DFT results

monoclinic NbGdO4(110) surface, top layer GdO, then O
functional: r2SCAN meta-GGA
change in distance of the outermost O atoms from the slab midplane on relaxation: 0.16 Å
change in distance of the outermost Gd atoms from the slab midplane on relaxation: -0.30 Å

L-SbOF(101) surface, top layer F, then Sb
functional: r2SCAN+rVV10
change in distance of the outermost F atoms from the slab midplane on relaxation: -0.19 Å

WNiLaNaO6(100) surface (P2_1/m), top layer 2 O, then O and Na
functional: r2SCAN+U
change in distance of the outermost O atoms from the slab midplane on relaxation: -0.06 Å

Sr3As4 (Fdd2), (010) surface, ending in SrAs over SrAs2
functional: r2SCAN+rVV10
change in distance of the outermost As atoms from the slab midplane on relaxation: 0.00 Å
change in distance of the outermost Sr atoms from the slab midplane on relaxation: -0.10 Å

Ba5Sb3F(001) surface (I4/mcm), top layer a half layer of SbF, then 2 Ba
functional: r2SCAN+rVV10
change in distance of the outermost Sb atoms from the slab midplane on relaxation: -0.57 Å
change in distance of the outermost F atoms from the slab midplane on relaxation: -0.05 Å

MoSi2O6(11-1) surface (C2/c), top layer O, then Si
functional: r2SCAN+U
change in distance of the outermost O atoms from the slab midplane on relaxation: -0.18 Å

V5Te4 (C2/m), (100) surface, ending in Te over V
functional: r2SCAN meta-GGA
change in distance of the outermost Te atoms from the slab midplane on relaxation: -0.03 Å

SiO2(010) surface (Ibam), top layer O, then Si
functional: r2SCAN meta-GGA
change in distance of the outermost O atoms from the slab midplane on relaxation: -0.31 Å

intermetallic Pt2Al(001) surface (Pnma), top layer Pt, then Al
functional: r2SCAN meta-GGA
change in distance of the outermost Pt atoms from the slab midplane on relaxation: -0.24 Å

intermetallic Ba2Mg17(01-12) surface (R-3m), top layer a half layer of Mg, then Ba
functional: r2SCAN meta-GGA
change in distance of the outermost Mg atoms from the slab midplane on relaxation: -0.15 Å

Ca2Sr2SbAsO(210) surface (I4mm), top layer Ca2Sr2SbAsO, then Ca2Sr2SbAsO
functional: r2SCAN+rVV10
change in distance of the outermost Sr atoms from the slab midplane on relaxation: -0.05 Å
change in distance of the outermost O atoms from the slab midplane on relaxation: -0.19 Å
change in distance of the outermost Ca atoms from the slab midplane on relaxation: -0.18 Å
change in distance of the outermost Sb atoms from the slab midplane on relaxation: 0.05 Å
change in distance of the outermost As atoms from the slab midplane on relaxation: -0.34 Å

A15 V3As(211) surface (Pm-3n), top layer V, then VAs
functional: r2SCAN meta-GGA
change in distance of the outermost V atoms from the slab midplane on relaxation: -0.23 Å

niobium germanide NbGe2 (P6_222), (11-21) surface, top layer NbGe2, then NbGe2 and NbGe2
functional: r2SCAN meta-GGA
change in distance of the outermost Ge atoms from the slab midplane on relaxation: -0.02 Å
change in distance of the outermost Nb atoms from the slab midplane on relaxation: -0.26 Å

niobium cobalt boride NbCo2B (P2_1/c), (011) surface, top layer B, then Co
functional: r2SCAN meta-GGA
change in distance of the outermost B atoms from the slab midplane on relaxation: -0.20 Å

lanthanum platinum oxide LaPtO3 (Pbcm), (110) surface, top layer 2 O, then La
functional: r2SCAN meta-GGA
change in distance of the outermost O atoms from the slab midplane on relaxation: 0.01 Å

lanthanum phosphide LaP5 (P2_1/m), (001) surface, top layer La, then 2 P
functional: r2SCAN meta-GGA
change in distance of the outermost La atoms from the slab midplane on relaxation: -0.99 Å

Sr4NiO6 (R-3c), (11-20) surface, ending in 2 Sr over 2 O
functional: r2SCAN+U
change in distance of the outermost Sr atoms from the slab midplane on relaxation: -0.20 Å

zinc palladium fluoride ZnPdF6 (R-3), (10-11) surface, top layer a half layer of Zn, then F
functional: r2SCAN meta-GGA
change in distance of the outermost Zn atoms from the slab midplane on relaxation: -1.49 Å

FeB (Cmcm), (010) surface, ending in Fe over B
functional: r2SCAN meta-GGA
change in distance of the outermost Fe atoms from the slab midplane on relaxation: -0.13 Å

CoBa3Sb2O9(10-10) surface (P6_3/mmc), top layer a half layer of Ba2Co2, then O
functional: r2SCAN+U
change in distance of the outermost Co atoms from the slab midplane on relaxation: -0.62 Å
change in distance of the outermost Ba atoms from the slab midplane on relaxation: -0.03 Å

barium ruthenium oxide Ba2Ru3O9 (I23), (100) surface, top layer a half layer of Ba, then a half layer of O, a half layer of O, a half layer of Ba and RuO3
functional: r2SCAN meta-GGA
change in distance of the outermost Ba atoms from the slab midplane on relaxation: -0.23 Å

magnesium cadmium telluride MgCdTe2 (I-42d), (102) surface, top layer MgCdTe2, then MgCdTe2
functional: r2SCAN+rVV10
change in distance of the outermost Te atoms from the slab midplane on relaxation: 0.21 Å
change in distance of the outermost Cd atoms from the slab midplane on relaxation: -0.59 Å
change in distance of the outermost Mg atoms from the slab midplane on relaxation: -0.53 Å

bismuth magnesium vanadium oxide BiMgVO5 (P2_1/c), (10-2) surface, top layer a half layer of O, then a half layer of O and Mg
functional: r2SCAN meta-GGA
change in distance of the outermost O atoms from the slab midplane on relaxation: -0.17 Å

YAlGeO5 (Pbam), (100) surface, ending in half a plane of Al2O2 over 2 O
functional: r2SCAN meta-GGA
change in distance of the outermost Al atoms from the slab midplane on relaxation: -0.67 Å
change in distance of the outermost O atoms from the slab midplane on relaxation: -0.09 Å

Ca2MnHfO6 (P21/c), (10-1) surface, ending in O over O and O
functional: r2SCAN+U
change in distance of the outermost O atoms from the slab midplane on relaxation: -0.25 Å

CsCl-type CdLu(110) surface (Pm-3m), top layer CdLu, then CdLu
functional: r2SCAN meta-GGA
change in distance of the outermost Lu atoms from the slab midplane on relaxation: -0.01 Å
change in distance of the outermost Cd atoms from the slab midplane on relaxation: 0.02 Å

intermetallic CoSn2(101) surface (I4/mcm), top layer Sn, then Co
functional: r2SCAN meta-GGA
change in distance of the outermost Sn atoms from the slab midplane on relaxation: -0.01 Å

TeSeO(001) surface (P2_1/m), top layer Se, then Te
functional: r2SCAN+rVV10
change in distance of the outermost Se atoms from the slab midplane on relaxation: 0.06 Å

tokyoite (Ba2MnV2O9H), (10-1) surface, top layer BaO2, then 2 V
functional: r2SCAN+U
change in distance of the outermost Ba atoms from the slab midplane on relaxation: -0.14 Å
change in distance of the outermost O atoms from the slab midplane on relaxation: -0.15 Å

yttrium molybdenum nitride YMoN3 (C2/c), (001) surface, top layer N, then 2 N
functional: r2SCAN meta-GGA
change in distance of the outermost N atoms from the slab midplane on relaxation: -0.25 Å

bismuth zirconium oxide BiZrO4 (P-1), (001) surface, top layer O, then BiO
functional: r2SCAN meta-GGA
change in distance of the outermost O atoms from the slab midplane on relaxation: -0.06 Å

iridium antimonide IrSb2 (P2_1/c), (100) surface, top layer Sb, then Ir
functional: r2SCAN meta-GGA
change in distance of the outermost Sb atoms from the slab midplane on relaxation: -0.14 Å